Within DD-PBE0 on HSE06 geometries, Nb on Al's site in α-Al2O3 [R-3c] (charge 0, spin 1, about C3 symmetry, nucleus: Al with 6 O at 1.84 to 2.00 Å, 3.49 Å from the atom with the most spin, mean of 3 alike) (remark: the isotropic part lacks core polarization) is found to have an isotropic hyperfine parameter a for ²⁷Al of 7.27 MHz and a ²⁷Al anisotropic hyperfine constant b (A∥ = a + 2b) of 0.75 MHz.
Within PBEsol on HSE06 geometries, Re on Al's site in wurtzite AlN [P63mc] (charge +3, spin 1/2, about Cs symmetry, nucleus: Al with 4 N at 1.85 to 1.99 Å, 3.13 Å from the atom with the most spin) (remark: the isotropic part lacks core polarization) is found to have an isotropic hyperfine parameter a for ²⁷Al of 33.0 MHz and a ²⁷Al anisotropic hyperfine constant b (A∥ = a + 2b) of 3.11 MHz.